Simulation summary

formula & space group & theory & remark & formation enthalpy [eV/atom] \\
\hline
LiTlBr2 & Cmcm & SevenNet-l3i5 (machine-learned potential) & - & -1.3 \\
hexagonal Ga1 Ge1 Na1 & P6$_{3}$/mmc & rSCAN & - & -0.2 \\
orthorhombic Ir1 N2 Rh1 Sr2 & Pmmm & HSE06 & - & -0.6 \\
CdMg3TeSSe2 & Amm2 & HSE06 & doubtful: it includes the strain energy of another functional's geometry & -1.2 \\
Ca4O4BrCl3 & Cm & r²SCAN+D3(BJ) & - & -2.5 \\
orthorhombic Cd2 Mg1 Te6 Zn3 & Pmm2 & vdW-DF3-opt1 & doubtful: it includes the strain energy of another functional's geometry & -0.5 \\
tetragonal Ag1 Au1 Sc1 & I4mm & AM05 & - & -0.6 \\
hexagonal Ge2 Mo6 P1 & P$\bar{6}$2m & HSE06 & doubtful: it includes the strain energy of another functional's geometry & -0.2 \\
trigonal Al6 As1 P2 Sb3 & P3m1 & r2SCAN & - & -0.4 \\
trigonal Cd1 Hg2 Mg1 S4 & P3m1 & WC & doubtful: it includes the strain energy of another functional's geometry & -0.6 \\
monoclinic N2 Nb3 P2 Ta1 & Cm & PBEsol & - & -0.9 \\
orthorhombic ordered In$_{0.8}$Ga$_{0.2}$Sb & Imm2 & r²SCAN+D3(BJ) & doubtful: it includes the strain energy of another functional's geometry & -0.2 \\
tetragonal Ga1 Ni2 Ta1 & P4/mmm & r²SCAN+rVV10 & - & -0.3 \\
monoclinic Hg1 Na2 S3 Si1 Te1 & Cm & MACE-MPA-0 (machine-learned potential) & - & -0.7 \\
tetragonal Ag1 H4 Mo1 N1 S4 & I$\bar{4}$ & r²SCAN+D3(BJ) & - & -0.5 \\
orthorhombic Cu2 In6 La1 Y1 & Amm2 & r²SCAN+SOC & doubtful: it includes the strain energy of another functional's geometry & -0.4 \\